Computed values

1. glassy InGaZnO4, O atom (bonded to 1 In, 1 Ga and 1 Zn; 3.98 Å from the defect) at interstitial H (charge -1; as H on metal; nearest metals Zn at 1.7 Å, Zn at 1.7 Å, Ga at 2.2 Å, In at 2.8 Å and In at 3.0 Å): HSE06 on r2SCAN geometries (remark: such values missed their lab check; a learned potential made the glass; usually not the lowest form at this charge) C_Q(¹⁷O) 4.95 MHz